First-principles data

Crystal & Symmetry & System & Functional & Remark & Result & measured \\
\hline
Sr2Mg2SiGe & P4mm & neutral Sr vacancy (next to 4 Ge, 4 Mg and 1 Si), 24-atom cell, from the pure elements & r²SCAN+SOC & - & defect formation enthalpy ΔHf 2.70 eV & - \\
FeAl5 & I4/mcm, tetragonal & In-for-Al substitution (2-fold site), 1 in 40 & r²SCAN+SOC & - & DOS near EF (about ±0.4 eV) 0.566 states/eV per atom & - \\
IrCu3Al6 & - & thin film exposing the (11-20) face, about 8 Å thick, with Ga for the outermost Al & WC & - & work function Φ 4.68 eV & - \\
InSbO3 & - & Ge-for-In substitution in a sheet, 1 in 6 & PBEsol & - & total magnetization of the cell 1 μ_B; maximum site-projected spin moment 0.268 μ_B & - \\
GaAlBAs3(010) surface & Imm2, orthorhombic & 11.3 Å film & PBEsol & doubtful & work function Φ 4.68 eV & - \\
CrB-type SrGe(001) surface & - & 6.2 Å film & vdW-DF3-opt2 & - & work function Φ 3.20 eV & - \\
Ba2TaRuO6 & Fm-3m, cubic & Nb-for-Ta substitution, 1 in 4 & PBEsol & - & DOS near EF (about ±0.4 eV) 0.374 states/eV per atom; spin polarization near the Fermi level -37.28 %; total magnetization of the cell 3.805 μ_B; maximum site-projected spin moment 0.632 μ_B & - \\
In3GaAl4P8 & P3m1, trigonal & neutral missing P atom (site 8 of 8), 48-atom cell & r2SCAN & - & average outward displacement of the defect's nearest neighbors -0.149 Å; maximum host-atom displacement Δr_max 0.459 Å & - \\
AgCu3Al2(11-20) surface & P3m1, trigonal & 4.1 Å film & r2SCAN & - & calculated band-gap energy 0.00 eV & - \\
BaSrTiSnO6 & F-43m & - & PBEsol & - & E_form -2.80 eV/atom & - \\
In2Al2PSb3 & Cmm2, orthorhombic & - & HSE12 & - & hole effective mass mh* harmonically averaged over directions 0.172 m_e & - \\
Pb2OF2 & P42/nmc & (100) surface, 16.3 Å film & SCAN+rVV10 & - & VBM depth below vacuum 6.65 eV & - \\
rock salt CdSe & - & Cr-for-Cd substitution, 1 in 27 & PBEsol & - & substitution energy 0.14 eV & - \\
Mg2CdHgSe4 & P3m1 & (11-20) surface, 4.3 Å film & LDA & - & CBM depth below vacuum 3.87 eV & - \\
Co3AuSb12 & R-3, rhombohedral & neutral Au-on-Sb antisite (next to 2 Co), 32-atom cell & LDA & - & DOS near EF (about ±0.4 eV) 0.379 states/eV per atom & - \\
GaSb & - & - & DD-r²SCANH & - & calculated largest spacing between adjacent energy levels near the Fermi level 0.731 eV; calculated E_gap (HOMO-LUMO) 0.731 eV & band gap = 0.73 eV (zinc blende, 300 K, direct) \\
SrPbCa2Zn2S6 & Amm2 & - & PBEsol & - & median ħω of optical transitions 5.062 eV & - \\
Ge2STe & P21/m, monoclinic & - & LDA & - & calculated band-gap energy 0.38 eV & - \\
MnCo2PdNi4 & Pmmm, orthorhombic & - & r2SCAN & - & DOS near EF (about ±0.4 eV) 0.839 states/eV per atom; spin polarization near the Fermi level -63.82 %; maximum site-projected spin moment 3.512 μ_B & - \\
Zr2PdGa & P4/mmm, tetragonal & - & AM05 & - & DOS near EF (about ±0.4 eV) 0.743 states/eV per atom & - \\
Pd6Au2Ag & C2/m & (100) surface, 8.4 Å film & r2SCAN & - & specific surface energy 1.66 J/m² & - \\
TaCo3 & I4/mmm & - & SevenNet-0 (machine-learned potential) & - & E_form -0.23 eV/atom & - \\
Zr4TiZn(101) surface & P4/mmm, tetragonal & 9.0 Å film & GAM & doubtful: it includes the strain energy of another functional's geometry & specific surface energy 2.19 J/m² & - \\
Ru3Pt4NiAl4 & Cm, monoclinic & - & rMS-RPBEl & - & DOS near EF (about ±0.4 eV) 0.722 states/eV per atom & - \\
Ti2NbMo3(010) surface & Amm2, orthorhombic & 8.7 Å film & PET-OMat-S (machine-learned potential) & - & specific surface energy 2.22 J/m² & - \\
L12-ordered AgCu3(111) surface & - & 6.4 Å film & r2SCAN & doubtful: the k-mesh, or the interpolation on it, may be too coarse & specific surface energy 1.33 J/m² & - \\
AgBO2 & I-42d, tetragonal & H-for-O substitution, 1 in 16 & PBEsol & - & calculated largest spacing between adjacent energy levels near the Fermi level 1.381 eV; calculated E_gap (HOMO-LUMO) 0.000 eV & - \\
Ta2Si & Pnma, orthorhombic & Ru-for-Ta substitution (10-fold site), 1 in 16 & HSE06 & - & substitution energy 0.64 eV & - \\
HfRhP & P31m, trigonal & neutral Hf-on-Rh antisite, 27-atom cell, from the pure elements & PBEsol & - & defect formation enthalpy ΔHf 1.39 eV & - \\
WSe3O12 & R-3 & - & HSE06 & doubtful: it includes the strain energy of another functional's geometry & enthalpy of mixing ΔH_mix from the R-3c end members WO3 and SeO3 1.216 meV/atom & - \\
In4Ga4Se7Te & P1, triclinic & neutral missing Se atom (site 7 of 7), 32-atom cell, from the pure elements & MACE-MPA-0+D3(BJ) (machine-learned potential) & - & defect formation enthalpy ΔHf 2.50 eV & - \\
VPtSSe3 & Cm, monoclinic & 2D form, 1 layer & r²SCAN+D3(BJ) & - & E_form -0.54 eV/atom & - \\